DFT results

Crystal	Symmetry	Case	Functional	Result
KMnCl3·2H2O	P-1	-	r2SCAN+U	specific heat capacity at constant volume cV (T = 298 K) 0.814 J/(g K)
YbRu2Ge2	I4/mmm	Ru 3d core level, reference: ruthenium, in space group 194	DFT-r2SCAN	BE relative to EF 279.02 eV; shift in binding energy -0.98 eV; initial-state contribution to the binding energy shift -1.15 eV; screening contribution to the core-level shift 0.17 eV
BaAg2SnSeS3	P1	-	r2SCAN+rVV10 and r2SCAN	largest longitudinal component of the piezoelectric stress tensor in any direction 0.23 C m⁻²; largest longitudinal piezoelectric modulus d 5.8 pC/N; maximum shear piezoelectric coefficient d 11.2 pC/N; magnitude of dh 2.1 pC/N; maximum longitudinal piezoelectric voltage coefficient g33* 55.5 mV m/N; highest thickness coupling coefficient k_t² 0.9 %
BaAu	Pnma	-	DFT-r2SCAN	ρa(300 K) 58 μΩ-cm; ρ (I ∥ b) at 300 K 39 μΩ-cm; c-axis resistivity at 300 K 57 μΩ-cm
TlSbH2Cl8	P-1, no. 2	-	r2SCAN+rVV10	Tl-projected ⟨ωph⟩ 30 1/cm; Sb-projected ⟨ωph⟩ 173 1/cm; H-projected ⟨ωph⟩ 1120 1/cm; Cl-projected ⟨ωph⟩ 157 1/cm
Cd5SeS4	R3m, no. 160	-	HSE06+SOC	intrinsic S at T = 900 K (DOS scattering model) -898 μV K⁻¹
niobium dioxide (NbO2)	P21/c, no. 14	mobile holes (h⁺)	HSE06+SOC	S at carrier concentration 1e+18 cm⁻³ and T = 600 K 741 μV K⁻¹; S at carrier concentration 1e+19 cm⁻³ and T = 600 K 543 μV K⁻¹; S at carrier concentration 1e+20 cm⁻³ and T = 600 K 347 μV K⁻¹; S at carrier concentration 1e+21 cm⁻³ and T = 600 K 169 μV K⁻¹
Ba4ZrN4	P-1, no. 2	T = 300 K	DFT-r2SCAN	wavenumber below which modes carry 50% of the heat in a polycrystal with 100 nm grains 43 1/cm; wavenumber below which modes carry 90% of the heat in a polycrystal with 100 nm grains 338 1/cm
BaCaMgAs2	Cmc21, no. 36	-	r2SCAN+rVV10	Mg rms displacement from equilibrium along a, ⟨u_a²⟩^(1/2), at 298 K 0.092 Å; RMS atomic displacement (Mg, b axis, 298 K) 0.097 Å; rms displacement of Mg along c at 298 K 0.113 Å; As rms displacement from equilibrium along a, ⟨u_a²⟩^(1/2), at 298 K 0.085 Å; RMS atomic displacement (As, b axis, 298 K) 0.093 Å; rms displacement of As along c at 298 K 0.105 Å
NiAs-type titanium monosulfide	-	T = 300 K	DFT-r2SCAN	cubic anharmonic force as a percentage of the harmonic force at classical thermal displacements 16; percent of heat-carrying phonon scattering due to four-phonon processes 5; percentage contribution of tunneling to thermal conductivity 1
LiMnO(AsO4)	P-1, no. 2	T = 300 K	r2SCAN+U	lattice thermal conductivity κL in the a direction 6.3 W/(m·K); b-axis lattice thermal conductivity 7.1 W/(m·K); c-axis lattice thermal conductivity 7.6 W/(m·K)
Ge2Te2Se	Cmc21, no. 36	-	r2SCAN+rVV10	volume per atom 26.1 Å^3/atom